Q: What does HSE06 give for ScGaN2 in C2/m?
A: The calculated band gap is 2.37 eV.

Q: What does HSE06 give for the (11-20) face of LaPd2Ga in R-3m (8.8 Å thick film)?
A: The calculated band gap is 0.00 eV.